amorphous InGaZnO_x (In/Ga/Zn molar ratio 2/2/1), O atom (bonded to 3 In; 2.62 Å from the defect) at interstitial H (charge -1; as H on metal; nearest metals In at 2.0 Å, Ga at 2.1 Å, In at 2.2 Å, Ga at 2.6 Å and Ga at 3.0 Å) / HSE06 on r2SCAN geometries (remark: such values missed their lab check; a learned potential made the glass; usually not the lowest form at this charge) / ¹⁷O C_Q 5.25 MHz
amorphous SiO2 with 4.1 OH/nm², reaction O-H* + Ru(EtCp)2 → O-Ru(EtCp)* + EtCpH (Ru(EtCp)2 = bis(ethylcyclopentadienyl)ruthenium) at a full inhibitor layer of (dimethylamino)trimethylsilane (bound by SiMe3(NMe2) + H* → SiC3H9* + C2H7N; 2.8 per nm²), less one molecule per cell,, cell footprint 1.45 nm², gas pressure set to 10 Pa / transition-state theory on rev-vdW-DF2//r2SCAN+rVV10 (remark: not checked against measurements; one patch of a glass that a learned potential made; the slab has a lower form; with estimated vibrations) / log10 of the net rate per site in s⁻¹ at 150 °C, ignoring competing reactions -26.2 / log10 of the net rate per site in s⁻¹ at 250 °C, ignoring competing reactions -21.9 / log10 of the net rate per site in s⁻¹ at 350 °C, ignoring competing reactions -18.9
thermally activated ALD of ruthenium on Ru(0001) using Ru(η5-C5H4Et)(η5-2,4-Me2C5H5)/O2 cycles, doses: 10 Pa for 2 s then 100 Pa for 10 s, with 5 s purges, dmpd: 2,4-dimethylpentadienyl / a mean-field microkinetic model on optB88-vdW//rev-vdW-DF2 (worse than guessing on published processes) (remark: this model missed its lab check; the model has no sink for the precursor's carbon, so any that stays limits growth; no growth of Ru, with solid RuO2 favoured; that may be false, as this functional puts deposition too far uphill) / net GPC (Ru, 100 °C) 0.00 atoms/nm² / net GPC (Ru, 200 °C) 0.00 atoms/nm²
a free-standing (101) film of 8 cation layers cut from polar orthorhombic (Pca21) HfO2, polar axis c, 1×2 cell, with 3 × (OH⁻ added on the positive face and H⁺ added on the negative face) per 73 Å² cell / r2SCAN+rVV10 (remark: not checked against measurements; includes the effect of the field from its faces' net charge) / surface excess energy per unit area relative to the parent crystal and gaseous H2O at 0 K, averaged over both sides 1.407 J m-2 / energy with respect to the bulk monoclinic (P21/c) phase and isolated H2O at 0 K 444.2 meV per cation / adsorption energy ΔE_ads of H2O on the bare slab, normalized per pair of surface charges added (negative if stabilizing) -2.917 eV
SiCl2I adspecies on the Si termination of NiSi2(111) / RPBE//rev-vdW-DF2 (remark: the same calculation in rev-vdW-DF2 missed its lab check) / formation energy w.r.t. HCl(g) + SiH4(g) + HI(g) + H2(g) -2.22 eV
single Rh adatom on a 2-ML pseudomorphic Cu film on Rh(111) / DFT (PBEsol) (remark: the added element's arrangement is assumed) / adatom–Cu bond length (shortest) at the most stable site 2.31 Å / height above the topmost atom of the clean surface at the most stable adsorption site 1.04 Å / Bader charge at the most stable site -0.26 e / unsigned Hirshfeld spin moment of the adatom in its ground-state adsorption site 0.00 μB
Si(100)-(2×1) with the dangling bond of every dimer atom saturated by one H, C atom (in C2H2; bonded to H and C, and to Si of the surface; one of 2 alike) of reacted C2H2 (inserted into a surface Si-Si bond), coverage 0.85 × 10¹⁴ cm⁻² / PBEsol ΔSCF on r2SCAN+rVV10 geometries (remark: other products may be lower; less sure, as electrons probably drifted into a level that the hole pulls down) / C 1s BE (vs. E_vac of the adsorbate-free surface, one-point calibration to experiment) 288.54 eV
Ni2Ga3 (P-3m1), r²SCAN geometry / HSE06 + Boltzmann transport with a constant mean free path (remark: the same calculation in r2SCAN missed its lab check) / weak-field ordinary Hall coefficient at 295 K with the magnetic field along the a axis 1.40 ×10⁻¹⁰ m³/C / low-field ordinary Hall coefficient RH at 295 K for B ∥ c 2.70 ×10⁻¹⁰ m³/C / orientationally averaged weak-field ordinary Hall coefficient at 295 K 1.83 ×10⁻¹⁰ m³/C